MgMo2O7 (Pa-3) by NEVPT2 => E(³T_2) of Ni²⁺ 1.04 eV, Ni²⁺ ³A_2 → ³T_1(F) transition energy 1.76 eV, energy of the ³T_1(³P) absorption band of Ni²⁺ 3.38 eV
Ba2O6TeZn (Fm-3m) by NEVPT2 => E(³T_2) of Ni²⁺ 0.76 eV, Ni²⁺ ³A_2 → ³T_1(F) transition energy 1.31 eV, energy of the ³T_1(³P) absorption band of Ni²⁺ 3.01 eV
Ra2ZnTeO6 (Fm-3m) by NEVPT2 => E(³T_2) of Ni²⁺ 0.65 eV, Ni²⁺ ³A_2 → ³T_1(F) transition energy 1.13 eV, energy of the ³T_1(³P) absorption band of Ni²⁺ 2.87 eV
Mg2O8Ti3 (P63mc) by NEVPT2 => E(³T_2) of Ni²⁺ 1.01 eV, Ni²⁺ ³A_2 → ³T_1(F) transition energy 1.71 eV, energy of the ³T_1(³P) absorption band of Ni²⁺ 3.33 eV
MgO6Ta2 (P312) by NEVPT2 => E(³T_2) of Ni²⁺ 0.76 eV, Ni²⁺ ³A_2 → ³T_1(F) transition energy 1.30 eV, energy of the ³T_1(³P) absorption band of Ni²⁺ 3.01 eV
CdO4S (Cmcm) by NEVPT2 => E(³T_2) of Ni²⁺ 0.69 eV, Ni²⁺ ³A_2 → ³T_1(F) transition energy 1.21 eV, energy of the ³T_1(³P) absorption band of Ni²⁺ 2.95 eV
inverse spinel Ga2MgO4 (Imma) by NEVPT2 => E(³T_2) of Ni²⁺ 1.24 eV, Ni²⁺ ³A_2 → ³T_1(F) transition energy 2.09 eV, energy of the ³T_1(³P) absorption band of Ni²⁺ 3.64 eV
low clinoenstatite MgO3Si by NEVPT2 => E(³T_2) of Ni²⁺ 1.05 eV, Ni²⁺ ³A_2 → ³T_1(F) transition energy 1.78 eV, energy of the ³T_1(³P) absorption band of Ni²⁺ 3.38 eV
O6Ta2Zn (P-3) by NEVPT2 => E(³T_2) of Ni²⁺ 0.68 eV, Ni²⁺ ³A_2 → ³T_1(F) transition energy 1.17 eV, energy of the ³T_1(³P) absorption band of Ni²⁺ 2.91 eV
O4SZn (Pnma) by NEVPT2 => E(³T_2) of Ni²⁺ 0.80 eV, Ni²⁺ ³A_2 → ³T_1(F) transition energy 1.45 eV, energy of the ³T_1(³P) absorption band of Ni²⁺ 3.12 eV
MgO6TeTi (P321) by NEVPT2 => E(³T_2) of Ni²⁺ 0.83 eV, Ni²⁺ ³A_2 → ³T_1(F) transition energy 1.43 eV, energy of the ³T_1(³P) absorption band of Ni²⁺ 3.10 eV
CdHfO3 (R-3), ion: Ni2+, site: Cd by NEVPT2 => E(³T_2) of Ni²⁺ 0.69 eV, Ni²⁺ ³A_2 → ³T_1(F) transition energy 1.20 eV, energy of the ³T_1(³P) absorption band of Ni²⁺ 2.92 eV